Computed values

r2SCAN+rVV10 predicts that an unsupported 3-cation-layer ZrO2 (001) slab cleaved from the monoclinic P21/c phase (uncovered surfaces) (remark: not checked against measurements; it may have no barrier to the lower form; only metastable) has a cation sublattice layer spacing L1–L2 (L1 at the face with the higher vacuum level E_vac) of 2.662 Å and a cation sublattice layer spacing L2–L3 (L1 at the face with the higher vacuum level E_vac) of 2.636 Å. r2SCAN+rVV10 gives an unsupported 5-cation-layer Hf0.5Zr0.5O2 (111) slab cleaved from the monoclinic P21/c phase (clean slab, Hf planes alternating with Zr planes, in-plane lattice optimized, areas referred to the as-cut slab) (remark: not checked against measurements) a d_1,2 (cation layers numbered from the surface, mean of both surfaces) of 2.846 Å and a d_2,3 (cation layers numbered from the surface, mean of both surfaces) of 2.865 Å.